initially bare amorphous HfO2 surface with O replaced by 2 Cl (0.8 per nm²), recoil ejection of Hf from the surface, kick along the outward normal to the Hf atom, which has 5 Hf-O and 1 Hf-Cl bonds to the surface and lies 1.50 Å below the highest atom, 1.19 nm² cell at 0 K, one trajectory after a recoil of 18.69 eV, the departing fragment being the kicked atoms with any ligands that hung on them, less any that have broken away; r²SCAN molecular dynamics (remark: a learned potential made the glass); KE_⊥ of the departing fragment at 13.25 fs 16.46 eV; KE_⊥ of the departing fragment at 24.26 fs 13.97 eV; KE_⊥ of the departing fragment at 38.77 fs 11.25 eV; KE_⊥ of the departing fragment at 52.04 fs 9.72 eV; KE_⊥ of the departing fragment at 68.91 fs 8.38 eV; KE_⊥ of the departing fragment at 86.86 fs 4.61 eV
AlN(0001), with three F for every four top Al atoms, recoil ejection of AlF from the surface, kick along the outward normal to the group AlF as a whole with ligands that it shared with its neighbours, which has 3 Al-N and 1 F-Al bonds to the surface and whose Al lies 1.81 Å below the highest atom, 1.00 nm² cell at 0 K, one trajectory after a recoil of 13.7 eV, the departing fragment being the kicked atoms with any ligands that hung on them, less any that have broken away; r²SCAN molecular dynamics; KE_⊥ of the departing fragment at 104.63 fs 1.12 eV; KE_⊥ of the departing fragment at 127.31 fs 0.71 eV; KE_⊥ of the departing fragment at 163.78 fs 0.78 eV
a-Al2O3 with OH (reconstructed) + 1.8 HF nm⁻², recoil ejection of AlF2 from the surface, single-trajectory MD, 18.77 eV recoil of the whole AlF2 group along the outward surface normal, 2 Al-O bonds to the surface, Al 1.68 Å below the highest atom, 1.11 nm² cell, 0 K, departing fragment including ligands taken along by the kicked atoms and excluding any that broke off; r²SCAN molecular dynamics (remark: may be off, as the trajectory didn't conserve energy well; a learned potential made the glass); KE_⊥ of the departing fragment at 7.25 fs 17.44 eV; KE_⊥ of the departing fragment at 14.61 fs 15.13 eV; KE_⊥ of the departing fragment at 22.21 fs 12.82 eV; KE_⊥ of the departing fragment at 30.25 fs 10.73 eV; KE_⊥ of the departing fragment at 40.46 fs 8.57 eV; KE_⊥ of the departing fragment at 50.96 fs 6.75 eV
Si(100)-2×1 fully covered by Cl-Si-Si-Cl dimers, recoil ejection of SiCl from the surface, kick 50° from the outward normal at a random open azimuth to the group SiCl as a whole, which has 3 Si-Si bonds to the surface and whose Si lies 1.94 Å below the highest atom, 1.18 nm² cell at 0 K, one trajectory after a recoil of 8.587 eV, the departing fragment being the kicked atoms with any ligands that hung on them, less any that have broken away; r²SCAN molecular dynamics (remark: may be off, as the trajectory didn't conserve energy well); KE_⊥ of the departing fragment at 17.38 fs 2.55 eV; KE_⊥ of the departing fragment at 38.41 fs 0.98 eV; KE_⊥ of the departing fragment at 80.35 fs 0.27 eV; KE_⊥ of the departing fragment at 148.12 fs 0.07 eV; KE_⊥ of the departing fragment at 271.34 fs 0.23 eV; KE_⊥ of the departing fragment at 501.87 fs 0.10 eV
fluorine-modified monoclinic ZrO2(-111) (formerly bare, O substituted by 2 F, 0.8 per nm²), recoil ejection of ZrF from the surface, E_kick = 21.11 eV away from the surface along its normal, on ZrF as a whole incl. bridging ligands, single run, 5 Zr-O, 1 Zr-F and 1 F-Zr anchoring bonds, Zr 1.15 Å below the topmost atom, 1.33 nm² cell, 0 K, fragment tracked as kicked atoms with attached ligands, dissociated ones removed; r²SCAN molecular dynamics (remark: may be off, as the trajectory didn't conserve energy well); KE_⊥ of the departing fragment at 105.12 fs 1.06 eV; KE_⊥ of the departing fragment at 148.75 fs 0.52 eV; KE_⊥ of the departing fragment at 211.45 fs 0.55 eV; KE_⊥ of the departing fragment at 289.43 fs 0.38 eV
a-Si3N4 with NH2 and NH (reconstructed) + 0.9 HCl nm⁻², recoil ejection of SiCl from the surface, single-trajectory MD, 31.97 eV recoil of the whole SiCl group along the outward surface normal, 3 Si-N bonds to the surface, Si 2.31 Å below the highest atom, 1.16 nm² cell, 0 K, departing fragment including ligands taken along by the kicked atoms and excluding any that broke off; r²SCAN molecular dynamics (remark: a learned potential made the glass); KE_⊥ of the departing fragment at 44.96 fs 13.78 eV; KE_⊥ of the departing fragment at 52.57 fs 12.88 eV